Calculations on a foreign Mo atom on the (111) crystal face of cubic Cu [Fm-3m] ((332) vicinal, no reconstruction, step B (close-packed, triangular microfacet), 11.7 Å terraces, Mo_ad on the terrace, 1 Mo/7.6 Å of step) with GGA-PBEsol yield a magnetic moment of Mo of 3.4 μB.
Calculations on the gas-phase dissociative electron attachment e⁻ + InOF → InO + F⁻ with r2SCAN-D4//ωB97X-D3(BJ) (remark: not checked against measurements) yield a thermochemical threshold energy at 0 K of 0.82 eV.
Calculations on an unsupported 8-cation-layer slab model of the (01-12) surface of α-Al<sub>2</sub>O<sub>3</sub> (corundum, R-3c) (orientation given for a 4.8 × 4.8 × 13.0 Å bulk cell, each surface carrying 1 adsorbed H<sub>2</sub>O per 24 Å²) with one-shot HSE06 on r2SCAN+rVV10 orbitals and geometries (remark: this method missed its lab check; sensitive to the arrangement of H; the k-mesh can miss a band edge) yield an ionisation energy (from the bulk band edge, mean of both faces) of 7.86 eV.
With rev-vdW-DF2, we obtain for a single Nb adatom on bare TiN(111), ending in Ti (remark: the same calculation in r2SCAN+rVV10 missed its lab check on metal adatoms; the program warned about an electronic state) an adsorption energy from the free atom (negative if bound) of -5.751 eV.
Calculations on a gold substitutional on zinc in ZnO (charge state -1, Au relaxed off-center) with HSE06 (partly with r2SCAN force constants) + T-matrix (remark: not checked against measurements; the defect's scattering is probably a little low; a weak resonance can come from the cell's size) yield a resonant phonon-scattering frequency of 1.7 THz.
Calculations on an O atom (in CO; bonded to C, and to 2 Mo of the surface) of the adsorbed product of the step CoCp(CO)2 → Co(C5H5)(CO)* + CO* on bare Mo(110) (coverage 0.89 per nm²) with RPBE ΔSCF on r2SCAN+rVV10 geometries (remark: not checked against measurements; the product may have lower forms) yield a core-level O 1s binding-energy shift (relative to O bonded to C in gaseous CoCp(CO)2, after adding the adsorbate-free surface's work function) of -2.75 eV.
Calculations on the migration of a substitutional Ru impurity atom into a neighboring V_Nb in cubic Nb [Im-3m] (hop length 2.86 Å, hop vector (0.5, 0.5, 0.5) in units of the lattice vectors a, b, c) with PBEsol + a wind-force scattering model (remark: the same calculation in r2SCAN missed its lab check; its sign is often wrong in transition metals) yield an electron-wind coefficient K, the wind's effective charge times the resistivity (negative if pushed along the electron flow) (current along the jump) of 93 μΩ cm.
Calculations on a near-interface interstitial H atom in the pseudomorphic Al<sub>0.25</sub>Ga<sub>0.75</sub>N-on-GaN(0001) stack (2.5 Å into the Al0.25Ga0.75N from interface 1, the Ga face, (0001), of GaN against Al0.25Ga0.75N, bonded to 1 N at charge +1, bonded to 3 Ga at charge -1) with TASK (remark: one site in one model; shallow levels aren't counted) yield a stable charge with the Fermi level at the VBM of GaN of 1 e and a stable charge with the Fermi level at the CBM of GaN of -1 e.
With ωB97M-V without VV10//ωB97X-D3(BJ), we obtain for gaseous GeCl3(OCH2CF3) (name: trichloro(2,2,2-trifluoroethoxy)germane) (remark: not checked against measurements) a mean static electronic polarizability of 14.8 Å³.
Calculations on cyclic CH<sub>2</sub>CH<sub>2</sub>CH<sub>2</sub>CH<sub>2</sub>CH<sub>2</sub>CH adsorbed on the Pt(111) surface with rev-vdW-DF2 (remark: this method missed its lab check) yield a formation energy (against CH4(g) and H2(g)) of 3.41 eV.
With r2SCAN with HSE06 band edges, we obtain for a substitutional scandium atom in diamond (C) (remark: a charge may not be stable; this method missed its lab check) a highest stable charge of 2 e.
With r2SCAN+rVV10, we obtain for a P4mm PbTiO<sub>3</sub>(001) ferroelectric capacitor with SrO-terminated SrRuO<sub>3</sub>(001) top and bottom electrodes in short circuit (17 cation planes thick, ending in TiO2, cubic perovskite SrRuO3 strained to fit the film, abrupt single-domain model, with Zr in place of all the outermost cations at its top interface, polarized toward the top interface, planes counted from the interface that the polarization points away from) (remark: not checked against measurements) a mean cation Bader charge in cation plane 7 of 2.31 e, a mean cation Bader charge in cation plane 8 of 1.44 e, a mean cation Bader charge in cation plane 9 of 2.31 e, a mean cation Bader charge in cation plane 10 of 1.44 e, a mean cation Bader charge in cation plane 11 of 2.31 e and a mean cation Bader charge in cation plane 12 of 1.44 e.
With r2SCAN+rVV10, we obtain for CH4 adsorbed on bare β-Mo2N(001) (coverage 0.69 per nm², intact) (remark: the surface is metastable, as it has a lower form) a net Bader charge on the adsorbate of -0.04 e and a work function change on adsorption of -0.22 eV.
Calculations on rutile TiO<sub>2</sub> with 2 Ti replaced by Ga and 1 oxygen vacancy in a supercell of 8 formula units (most stable arrangement found, (001)-oriented film, +2% in-plane biaxial strain, P1 symmetry, axes of the ideal rutile cell, a ≤ b, monodomain, clamped-cell response at 0 K) with DFT-LDA (remark: the same calculation in r2SCAN+rVV10 missed its lab check; the cell is polar, so this may be a frozen ferroelectric's response; undoped rutile TiO2 comes out much too soft) yield a lowest principal static permittivity of 51.6, a middle principal static permittivity of 94.4 and a highest principal static permittivity of 389.
With DFT-LDA, we obtain for brookite-phase TiO<sub>2</sub> with 2 gadolinium substituted for titanium and 1 oxygen vacancy for every 8 formula units (stress-free, lowest-energy arrangement identified) (remark: the same calculation in r2SCAN+rVV10 missed its lab check; the brookite cell is partly reconstructed; these methods wrongly put other TiO2 phases below rutile; the brookite cell's phonons weren't tested) an energy relative to the rutile phase of -199.5 meV per formula unit.
Calculations on a boron substitutional on lithium in ferroelectric LiTaO<sub>3</sub> [R3c] with HSE yield a distance from the B atom to its nearest neighbour, O (charge +2) of 1.41 Å, a displacement of the B atom from the lattice site (charge +2) of 0.62 Å, a distance from the B atom to its nearest neighbour, O (charge 0) of 1.47 Å and a displacement of the B atom from the lattice site (charge 0) of 2.02 Å.
Calculations on a bismuth substitutional on silicon in β-Si<sub>3</sub>N<sub>4</sub> (charge -1, atom: N with 2 Si at 1.70 Å and 1 Bi at 2.18 Å, 1.9 Å from the defect) with r2SCAN ΔSCF (remark: such values missed their lab check) yield a core-level N 1s binding-energy shift (relative to the same site in the perfect crystal) of -1.41 eV, a core-level N 1s binding-energy shift (relative to the mean over N's sites in the perfect crystal) of -1.31 eV, an initial-state part of the N 1s shift (relative to the same site in the perfect crystal) of -0.94 eV and a final-state (screening) part of the N 1s shift (relative to the same site in the perfect crystal) of -0.47 eV.
With r2SCAN-D4//ωB97X-D3(BJ), we obtain for dissociative electron attachment to gas-phase Al(CF<sub>3</sub>)Cl yielding Cl⁻ and Al(CF<sub>3</sub>) (remark: not checked against measurements) a thermochemical threshold energy at 0 K of 0.20 eV.
Calculations on polar orthorhombic (Pca21) ZrO<sub>2</sub> with Gd on 6.25% of the cation sites and compensating vacancies on 1.56% of the O sites ((001) film with ε<sub>xx</sub> = ε<sub>yy</sub> = +2% in the film plane, one quasirandom Zr<sub>30</sub>Gd<sub>2</sub>O<sub>63</sub> supercell, monodomain, index 1 for the long axis, index 3 for the polarization direction relative to fluorite) with GGA-PBEsol (remark: not checked against measurements) yield an elastic constant C11 of 255 GPa, an elastic constant C22 of 336 GPa, an elastic constant C33 of 333 GPa, an elastic constant C23 of 111 GPa, an elastic constant C13 of 85 GPa and an elastic constant C12 of 84 GPa.
With ωB97M-V//ωB97X-D3(BJ), we obtain for the gas-phase ion-pair formation e⁻ + Mg(OH)(OtBu) → Mg(OtBu)⁺ (rearranged) + OH⁻ + e⁻ (remark: not checked against measurements) a thermochemical threshold energy at 0 K of 9.95 eV.
With r²SCAN, we obtain for B-doped wurtzite Ga<sub>0.75</sub>Sc<sub>0.25</sub>N with B on 12.5% of cation sites (σ = 0, Ga<sub>30</sub>Sc<sub>12</sub>B<sub>6</sub>N<sub>48</sub> SQS (one configuration), lowest path found for P reversal of 48 f.u., no constraint on the path) (remark: not checked against measurements) a switching barrier of 62.1 meV per formula unit.
Calculations on CH<sub>3</sub>O adlayer on the Al-terminated RuAl (100) facet (surface cell area 1.07 nm²) with rev-vdW-DF2 (remark: not checked against measurements; the surface itself rearranges; at best metastable in rev-vdW-DF2; a forced packing, past saturation) yield a mean formation energy per adsorbate (13.0 per nm², against CH4(g), H2O(g) and H2(g)) of 0.66 eV.
With PBEsol ΔSCF on r2SCAN geometries, we obtain for As on Si's site next to Hf on Si's site in α-quartz SiO2 [P3221] (charge +1, atom: As with 4 O at 1.67 to 1.68 Å, part of the defect) (remark: such values missed their lab check) a core-level As 3d binding-energy shift (relative to As on Si's site at charge +1) of -0.31 eV.
Calculations on the gas-phase abstraction Pt(MeCp)(CH3)3 + Cl → Pt(MeCp)(CH2)(CH3)2 + HCl with PW6B95-D3(BJ)//ωB97X-D3(BJ) (remark: the same calculation in ωB97M-V missed its lab check on transition metals' reaction enthalpies) yield a reaction enthalpy at 298 K of -15.5 kJ/mol.